{"compound": "a Si vacancy near the interface of Si2N2O on Si(001)", "system": "5.2 Å into the Si from interface 1, at a site bonded to 4 Si", "method": "DFT (r2SCAN)", "remark": "one site in one model; one charge is only metastable; the same calculation in HSE06 missed its lab check", "transition level above valence band of Si (+2/0) [eV]": -0.34}
{"compound": "interstitial H near the interface of nitrided SiO2 on Si(110)", "system": "d = 9.4 Å into Si from interface 1, 2-fold Si coordination for q = +1, 1-fold for q = -1", "method": "TASK", "remark": "one site in one model; a metastable level in HSE06; the same calculation in HSE06 missed its lab check", "transition level above valence band of Si (+1/0) [eV]": 0.68}